DFT results

Task: estimate the DFT (r2SCAN) result for wurtzite AlN with La on 33.3% of the cation sites ((0001) film at -1% biaxial strain, one quasi-random Al32La16N48 cell, single domain) (remark: not checked against measurements).
Answer: C11 209 GPa, C12 118 GPa, C13 101 GPa, C33 238 GPa and C44 42 GPa

Q: What does r2SCAN+rVV10 give for wurtzite-type Al0.83Sc0.17N with gadolinium substituted on 16.7% of the cation sites (stress-free, one quasi-random Al32Sc8Gd8N48 cell, single domain) (remark: not checked against measurements)?
A: The C11 is 270 GPa, the C12 is 141 GPa, the C13 is 123 GPa, the C33 is 232 GPa and the C44 is 84 GPa.